Computed values

With hybrid DFT (HSE06), we obtain for triclinic Gd12O36V11 (P-1) a calculated bandgap energy of 1.59 eV.

Calculations on tetragonal CdCu2O4Si (I-42m) with DFT (r2SCAN) yield a crystallographic density Dx of 5.75 g/cm³, an E_compound − E_competing phases of 175 meV atom⁻¹ and a cohesive energy (E_coh) of 4.59 eV atom⁻¹.

With r2SCAN+rVV10, we obtain for monoclinic O32Ti13W2 (C2) a bulk modulus B of 165 GPa.

Calculations on rock-salt BaTe (Fm-3m) with r2SCAN+rVV10 yield an E_compound − E_competing phases of -314 meV atom⁻¹.

With DFT (r2SCAN), we obtain for the (100) facet of triclinic AlCoGeO5 (P-1) (no spin) a VBM depth below vacuum of 6.03 eV.

With r2SCAN+rVV10, we obtain for AgMg2GaSe4 (Pmn21) a crystallographic density Dx of 4.44 g/cm³, an E_compound − E_competing phases of 18 meV atom⁻¹ and a cohesive energy (E_coh) of 3.56 eV atom⁻¹.

Calculations on rhombohedral CuNbO6W (R3) with r2SCAN+U yield a formation enthalpy of -2.19 eV atom⁻¹.

With r2SCAN+rVV10, against HSE06's band edges, we obtain for a Li-on-Mg substitution in orthorhombic HgMg2Te3 (Pnnm) an EC − ED of 1.53 eV, a defect acceptor level above the valence band edge of 0.41 eV and a trap depth of the deepest defect level, relative to the nearest band edge of 0.41 eV.

With DFT (PBEsol), we obtain for rhombohedral Bi2CaPb2 (R-3m) a crystallographic density Dx of 8.65 g/cm³, an E_compound − E_competing phases of 80 meV atom⁻¹ and a N(EF) of 0.12 per eV per atom.

With DFT (r2SCAN), we obtain for tetragonal IrMgOsV (P4mm) a formation enthalpy of -0.36 eV atom⁻¹.

Calculations on the (10-12) surface of KSc2AsS2 (P63/mmc) with r2SCAN+rVV10 yield a surface energy per unit area of 0.82 J m⁻².

Calculations on the (112) surface of Nb2HgZn5 (P4/mmm) with DFT (r2SCAN) (remark: on (112), next to Nb) yield a ΔE‡_diss from CH4(g) (r²SCAN) of 0.16 eV, a dissociation barrier of adsorbed CH4 (r2SCAN) of 0.56 eV and a r²SCAN transition state energy for dissociative chemisorption of CH4 of 0.16 eV.